Simulation summary

Calculations on Hf2IrCu (space group P2_1/m) with r2SCAN meta-GGA yield a density of states at the Fermi energy including spin-orbit interaction of 0.48 per eV per atom and a cohesive energy including spin-orbit coupling of 6.25 eV/atom.

With r2SCAN meta-GGA, we obtain for HfPtCuAl (space group F-43m) an interband contribution to ε2 at 3 eV of 15 and an interband contribution to ε2 at 5 eV of 12.

With r2SCAN meta-GGA, we obtain for Ce6Mg23As (space group Fm-3m) an As 4p electron count per atom (filled states) of 3.7 and a band center ε_4p − EF of occupied As states of -2.65 eV.

With r2SCAN meta-GGA, we obtain for Ba2IrPdIn4 (space group Amm2) a density of states at the Fermi energy including spin-orbit interaction of 0.46 per eV per atom.

Calculations on MnNi4Al (space group C2/m) with r2SCAN meta-GGA yield a main component Vzz of the EFG tensor at Mn of -1.55 ×10²¹ V/m², an asymmetry parameter of the electric field gradient at Mn of 0.48, a magnitude of e²qQ/h at the Mn site of 12.4 MHz, a max. NQR freq. (Mn) of 3.56 MHz, a main component Vzz of the EFG tensor at Al of -0.32 ×10²¹ V/m² and an asymmetry parameter of the electric field gradient at Al of 0.12.

Calculations on K2Na2US4 (space group C2/m) with r2SCAN+rVV10 yield a hole effective mass along [010] of 39 m_0.

With HSE06 hybrid DFT, we obtain for CaRuCl6 (space group C2/m) a theoretical energy gap of 1.90 eV.

With r2SCAN+rVV10, we obtain for SrVP (space group P4/nmm) a partial DOS of Sr 4d states at EF per eV and Sr atom of 0.18, a partial DOS of V 3d states at EF per eV and V atom of 0.30 and a partial DOS of P 3p states at EF per eV and P atom of 0.024.

Calculations on NaLi2TlF6 (space group R3) with HSE06 hybrid DFT yield a theoretical Eg^dir of 5.15 eV, a theoretical band gap in the presence of spin-orbit coupling of 5.08 eV and a theoretical smallest direct gap including spin–orbit coupling (SOC) of 5.13 eV.

Calculations on RbNa2TiF6 (space group Pnnm) with r2SCAN+U yield an E_VBM − E_VBM(opposite spin) of 4.64 eV and a conduction band edge splitting ΔEc between spin channels of 0.45 eV.

Calculations on Zn5Ga2Al (space group Pbam) with r2SCAN meta-GGA yield a mean Zn Bader volume of 14.9 Å³, a mean Ga Bader volume of 17.4 Å³ and a mean Al Bader volume of 12.7 Å³.

Calculations on BiMn2OsO8 (space group Cmmm) with r2SCAN+U yield a magnitude of e²qQ/h at the Mn site of 15.7 MHz and a max. NQR freq. (Mn) of 4.71 MHz.

Calculations on Ir2Zn5 (space group C2/c) with r2SCAN meta-GGA yield a theoretical energy gap of 0.00 eV.

With r2SCAN meta-GGA, we obtain for Pt2MnAl (space group P4/mmm) a mean Pt Bader volume of 21.3 Å³, a mean Mn Bader volume of 10.8 Å³ and a mean Al Bader volume of 4.6 Å³.

With r2SCAN meta-GGA, we obtain for La5AuZn4 (space group P4/mmm) a partial DOS of La 5d states at EF per eV and La atom of 1.31, a partial DOS of La 4f states at EF per eV and La atom of 0.13, a partial DOS of Au 5d states at EF per eV and Au atom of 0.076 and a partial DOS of Zn 3d states at EF per eV and Zn atom of 0.018.

With r2SCAN meta-GGA, we obtain for YRhGe2 (space group R-3m) a main component Vzz of the EFG tensor at Y of 1.94 ×10²¹ V/m², an asymmetry parameter of the electric field gradient at Y of 0.00, a main component Vzz of the EFG tensor at Rh of 3.87 ×10²¹ V/m², an asymmetry parameter of the electric field gradient at Rh of 0.00, a main component Vzz of the EFG tensor at Ge of 5.27 ×10²¹ V/m² and an asymmetry parameter of the electric field gradient at Ge of 0.00.